Computed values

When Si [Fd-3m] (in biaxial tension in (111), equal strains in the plane, free along its normal) is calculated with DFT (r2SCAN), the strain along the plane normal under 24% biaxial strain is -6.2 %.
We ran DFT-PBEsol on the point defect K_{i} in hexagonal La2O3 (in the lowest form on its migration path) (remark: not checked against measurements) and found that its ΔV_rel (q = +1, EF = EV) is 12.2 Å3 and its relaxation volume in charge state +1 with the Fermi level at the conduction band minimum is 12.6 Å3.
When interstitial oxygen in amorphous InGaZnO4 (at a site where it rests at charge 0 as a peroxide ion, with O bonded to Ga at 1.96 Å, Zn at 2.07 Å, In at 2.38 Å, and O bonded to Ga at 2.05 Å, Ga at 2.12 Å, In at 2.38 Å) is calculated with hybrid DFT (HSE06) (remark: a learned potential made the glass; not checked against measurements, and a related check on crystals missed; one site in one model; includes a lasting rearrangement of the glass), the (−2/0) level relative to the valence band maximum is 1.55 eV.
When the gas-phase dissociative electron attachment e⁻ + TaCl4(NEtMe) → TaCl4 + NEtMe⁻ is calculated with ωB97M-V//ωB97X-D3(BJ) (remark: not checked against measurements), the thermodynamic energy threshold E_thr at 0 K is 2.60 eV.
We ran r²SCAN+rVV10 on the reaction O-H* + SiMe2(NMe2)2 → O-SiMe2(NMe2)* + HNMe2 (SiMe2(NMe2)2 = bis(dimethylamino)dimethylsilane) on methylated a-SiO2 (SiOCH model) with 2.8 Si-CH3 and 1.4 OH per nm² (1.45 nm² cell) (remark: not checked against measurements; one patch of a glass that a learned potential made; the slab may have a lower form) and found that its reaction energy with the products still adsorbed, referenced to the separated reactants is -1.52 eV, its reaction energy to the fully separated products, referenced to the separated reactants is -1.10 eV and its energy of desorption of the volatile product is 0.42 eV.
When polar orthorhombic (Pca21) ZrO2 with Ti on 25% of the cation sites (stress-free, one quasi-random Zr24Ti8O64 cell, single domain, axis 1 the long one and 3 along the polarization as counted from fluorite) is calculated with DFT-PBEsol (remark: not checked against measurements; functionals disagree widely), the e33 is -2.66 C/m².
When the Ruddlesden-Popper form of Ca2TiO4 (stress-free, space group Pbca, the ideal Ruddlesden-Popper cell's axes a ≤ b, single domain at 0 K and fixed strain) is calculated with DFT-PBEsol (remark: the same calculation in r2SCAN+rVV10 missed its lab check), the b-axis large-signal dielectric constant κ for a ±1 MV/cm field swing is 80.8, the ΔPb from 0 to 1 MV/cm (E ∥ b) is 7.06 μC/cm2 and the b-axis energy storage density (ESD) at 1 MV/cm is 3.40 J/cm³.
We ran RPBE + transition-state theory with r²SCAN vibrations on paired Al and W vacancies in WAl5 [P6322] (remark: the same calculation in r2SCAN missed its lab check on diffusion in compounds; a lower path may exist; uses lower magnetic states in which it wasn't relaxed) and found that its log₁₀(Dd / cm² s⁻¹) of the defect itself at 300 °C, perpendicular to the c axis is -31.4.
When the decomposition SiH2F2* → SiHF2* + H* over Si-terminated PtSi(011), indexed with b < a < c is calculated with harmonic transition-state theory on r²SCAN+rVV10//rev-vdW-DF2 (remark: the same calculation in rev-vdW-DF2 missed its lab check on barriers), the log10 k_fwd (s⁻¹) at 200 °C is 9.1, the log10 k_fwd (s⁻¹) at 300 °C is 9.5, the log10 k_fwd (s⁻¹) at 400 °C is 9.8, the log₁₀(k_−1/s⁻¹), reverse step, per site with θ = 1 for each reacting adsorbate, T = 300 °C is -2.8 and the log10 of the reaction probability per incident gas molecule at 300 °C is -3.4.
When the reaction Mo(C6H6)2 → C12H11Mo* + H* (by C-H scission) at a full inhibitor layer of acetylacetone (enol) (bound by Hacac → C5H7O2* + ½ H2; 2.7 per nm²), less one molecule per cell, on clean (110) surface of tungsten (1.48 nm² cell) is calculated with r²SCAN+rVV10 (remark: not checked against measurements; a spectator ligand has slipped on or left its metal; other bonds change too), the activation energy from the adsorbed state is 0.49 eV.
We ran LAK on r²SCAN geometries on an O atom (bonded to 1 In, 1 Ga and 2 Zn; 3.17 Å from the defect) at interstitial H (charge +1; as a hydroxyl; nearest metals Zn at 2.4 Å, In at 2.4 Å, Zn at 2.5 Å, Zn at 2.7 Å and Zn at 2.7 Å) in amorphous In-Ga-Zn-O (In:Ga:Zn = 1:3:2) (remark: such values missed their lab check; a learned potential made the glass) and found that its C_Q (e²qQ/h) of ¹⁷O is -3.72 MHz.
We ran HSE06 on r²SCAN geometries on an O atom (bonded to 2 In and 1 Ga; to 2 In, 1 Ga and 1 Zn without the defect; 1.70 Å from the defect) at interstitial H (charge +1; as a hydroxyl; nearest metals Ga at 2.3 Å, Ga at 2.5 Å, Zn at 2.7 Å, Ga at 3.3 Å and In at 3.3 Å) in amorphous In-Ga-Zn-O (In:Ga:Zn = 2:1:2) (remark: such values missed their lab check; a learned potential made the glass; includes a lasting rearrangement of the glass) and found that its C_Q (e²qQ/h) of ¹⁷O is -2.76 MHz.
We ran DFT (r2SCAN) on an O atom (bonded to 2 In and 1 Ga; 2.44 Å from the defect) at an O vacancy (charge 0; the missing O was bonded to 3 In and 1 Ga; nearest metals Ga at 1.5 Å, In at 1.8 Å, In at 2.3 Å, In at 2.8 Å and In at 3.8 Å) in amorphous In-Ga-Zn-O (In:Ga:Zn = 4:1:1) (remark: not checked against measurements; a learned potential made the glass; with the core hole its sign may differ) and found that its O 1s binding energy shift in the initial-state approximation, relative to the O mean in the pristine film is 0.34 eV and its O 1s binding energy shift without final-state effects, relative to the same atom in the absence of the defect is 0.16 eV.
We ran r²SCAN molecular dynamics on the recoil ejection of F from the surface of pristine TiN(100) after an uptake of 2.8 F atoms nm⁻² (kick along the outward normal to the F atom, which has 1 F-Ti bond to the surface and is outermost, 0.71 nm² cell at 0 K, one trajectory after a recoil of 6.479 eV) (remark: the fragment may still share charge with the slab where its flight was stopped) and found that its force pulling the F atom back toward the surface at 6.9 fs is 3.23 eV/Å, its force pulling the F atom back toward the surface at 14.91 fs is 2.38 eV/Å, its force pulling the F atom back toward the surface at 22.7 fs is 1.66 eV/Å, its force pulling the F atom back toward the surface at 33.47 fs is 0.83 eV/Å and its force pulling the F atom back toward the surface at 45.47 fs is 0.46 eV/Å.
We ran transition-state theory on r²SCAN+rVV10 (no better than guessing on published processes) on the initial uptake of tetrakis(dimethylamido)hafnium after the inhibitor benzaldehyde (100 Pa; a layer with a one-molecule gap in each cell wherever it stays) on bare Ru(0001) versus amorphous HfO2 with 6.7 OH per nm² (precursor at 10 Pa) (remark: this method missed its lab check on sticking probabilities; first steps on ideal surfaces, not a film's selectivity; one patch of a glass that a learned potential made; this approach missed its lab check on selectivity; uptake on Ru(0001) is rough) and found that its log10 of the Ru(0001)/HfO2 uptake rate ratio at 150 °C is -0.1.
We ran r²SCAN+rVV10 on the reaction Hf(Me2amd)* + F* + H(Me2amd)(g) → Hf(Me2amd)2* + HF(g) (Me2amd = N,N'-dimethylacetamidinate) at a top Hf atom (originally bonded to already come out onto the surface, 6.3 Å from its site, and has 6 F) on fluorinated m-HfO2(-111), F areal density 18.3 × 10¹⁴ cm⁻² (in a rebuilt form of the surface, 1.31 nm² cell) (remark: not checked against measurements; includes a rearrangement of the surface; the surface has many rebuilt forms, and lower ones may exist; the surface is metastable, as it has a lower form) and found that its reaction energy for uptake of the ligand is -0.72 eV.
When tetrakis(ethylmethylamido)hafnium adsorbed on a full inhibitor layer of ethanol (bound by EtOH → C2H5O* + ½ H2; 4.7 per nm²) on clean (111) surface of copper (1.48 nm² cell) is calculated with transition-state theory on optB88-vdW//r²SCAN+rVV10 (remark: not checked against measurements; with estimated vibrations), the decadic logarithm of the molecular desorption rate constant in s⁻¹ at 150 °C is 10.3 and the decadic logarithm of the molecular desorption rate constant in s⁻¹ at 250 °C is 12.2.
When the aqueous cleavage of the Si-Sn bond of Si(OH)3-SnH3 (a cluster model of SiGeSn) by water (3 further explicit waters, in pure water, associative path) is calculated with LC-ωPBE-D3(BJ)/SMD//B3LYP-D4 (remark: this method missed its lab check), the free energy of the pre-reaction complex with respect to the isolated reactants at 25 °C is 10.5 kJ mol⁻¹, the Gibbs free energy change at 25 °C from the separated reactants to transition state 1 (Si-O bond-forming step) is 60.1 kJ mol⁻¹, the relative Gibbs energy of intermediate 1 (adduct, 25 °C, separated reactants = 0) is 55.3 kJ mol⁻¹, the Gibbs free energy of TS2 (Si–Sn bond cleavage) relative to the separated reactants at 25 °C is 74.4 kJ mol⁻¹, the Gibbs free energy change at 25 °C from the separated reactants to the second intermediate, with the bond broken and a new group bonded to the central atom is 47.7 kJ mol⁻¹ and the G_rel of the 3rd TS (Si-O bond-forming step, T = 25 °C, zero at separated reactants) is 67.9 kJ mol⁻¹.
We ran DFT (LDA) on a bilayer van der Waals heterostructure of ZrSe2 on GaSe with parallel AbbA CaB stacking (sites lettered from the bottom, anions in capitals, strained to a common lattice) (remark: not checked against measurements) and found that its relative energy (AbbA BcA stacking taken as zero) is 24.64 meV per unit cell, its d_int (distance between the layers' facing atomic planes) is 3.052 angstrom, its electrostatic potential of the top vacuum region relative to the bottom one is 14.0 mV, its interlayer shear mode (SM) frequency for rigid layers is 10.8 cm⁻¹ and its layer-breathing phonon frequency with the layers treated as rigid is 28.5 cm⁻¹.
We ran RPBE on rescaled r²SCAN geometries on interstitial H in W2C [P-31m] (under 1 bar of H2, if no compound forms) (remark: not checked against measurements) and found that its log10 of the hydrogen solubility (atoms per host atom) at 100 °C is -12.9, its log10 of the hydrogen solubility (atoms per host atom) at 400 °C is -8.6 and its log10 of the hydrogen solubility (atoms per host atom) at 800 °C is -6.5.
When perovskite CaTiO3 with 1 Al and 1 Ta both substituting for Ti per 8 formula units (lowest arrangement found, stress-free, space group P-1, pseudocubic axes a ≤ b ≤ c, single domain at 0 K and fixed strain) is calculated with DFT-PBEsol (remark: the same calculation in r2SCAN+rVV10 missed its lab check; a very soft mode makes the permittivity uncertain along one axis; functionals disagree over twofold along one direction; r2SCAN+rVV10 overestimates undoped CaTiO3's permittivity), the smallest eigenvalue of the static dielectric tensor is 163, the intermediate principal value of the static permittivity tensor is 313 and the largest principal static dielectric constant is 379.
We ran HSE06 on r²SCAN+rVV10 geometries on wurtzite AlN doped with 16.7% Gd on the cation sites ((0001) film at -3% biaxial strain, one quasi-random Al40Gd8N48 cell) (remark: this method missed its lab check; 4f levels left out) and found that its calculated E_gap (counting any defect levels) is 4.52 eV.
When CH3NC(CH3)NC on the (111) surface of rhodium is calculated with rev-vdW-DF2 (remark: this method missed its lab check), the formation energy taking CH4(g), NH3(g) and H2(g) as reference states is 3.89 eV.
We ran r²SCAN on r²SCAN+rVV10 geometries on intact adsorbed SiH3(NiPr2) on clean NiAl(110) (coverage 1.08 per nm²) (remark: partly dissociated, with a bond stretched by over 18%) and found that its work function (WF) of the surface with the adsorbed species is 3.80 eV.